DFT results

trigonal ordered In0.5Al0.5N (space group P3m1), neutral N vacancy (VN) (next to 3 Al and 1 In), 36-site supercell | HSE06 (remark: doubtful) | net spin moment of the cell 0.000 μB | largest spin moment on one atom 0.000 μB
rhombohedral RhNiF6 (space group R-3), O at the F position (OF), with 16.7% oxygen | HLE17 (remark: doubtful: a missing or small moment may come from starting with too little spin, or none) | net spin moment of the cell 2.005 μB
ZnBi2MnO6 (space group R3), neutral Zn-on-Bi antisite (site 1 of 2), 30-atom cell | PBEsol+U | net spin moment of the cell 8 μB | largest spin moment on one atom 3.079 μB
Mg2SiO4 (space group Fd-3m), Br substituting for O, 1 in 32 | PBEsol | net spin moment of the cell 1 μB | largest spin moment on one atom 0.119 μB
trigonal Al2InP3 (space group P3m1), neutral P vacancy (VP) (site 4 of 6), 48-site supercell | r²SCAN+D3(BJ) (remark: doubtful: the moment doesn't fit the electron count, so bands are partly filled on this k-mesh) | net spin moment of the cell 0.556 μB | largest spin moment on one atom 0.052 μB
tetragonal Y2SrO4 (space group I41/amd), Na at the Sr position (NaSr), 1 out of 4 | LDA (remark: doubtful: the moment doesn't fit the electron count, so bands are partly filled on this k-mesh) | net spin moment of the cell 0.849 μB | largest spin moment on one atom 0.055 μB
Ca8AuBi5 (space group I-4), neutral Ca-on-Bi antisite (site 2 of 2), 28-atom cell | PBEsol (remark: doubtful: the moment doesn't fit the electron count, so bands are partly filled on this k-mesh) | net spin moment of the cell 0.696 μB | largest spin moment on one atom 0.030 μB
monoclinic Ga2Ag2STe3 (space group C2), Sb at the Te position (SbTe) (site 1 of 2), 1 out of 12 | PBEsol+D3(BJ) | net spin moment of the cell 0.927 μB | largest spin moment on one atom 0.166 μB
tetragonal V2BiYO8 (space group I-4m2), H at the O position (H_O) (site 2 of 2), with 12.5% hydrogen | vdW-DF2 | net spin moment of the cell 1 μB | largest spin moment on one atom 0.814 μB
rhombohedral MoRaF6 (space group R-3m), S at the F position (SF), 1 out of 18 | r2SCAN | net spin moment of the cell 5 μB | largest spin moment on one atom 1.247 μB
GaS (space group R-3m), Te substituting for Ga, 1 in 14 | r²SCAN+rVV10 | net spin moment of the cell 1 μB | largest spin moment on one atom 0.308 μB
cubic GaRbFr2F6 (space group Fm-3m), Ge at the Ga position (GeGa), 1 out of 4 | r2SCAN | net spin moment of the cell 1 μB | largest spin moment on one atom 0.307 μB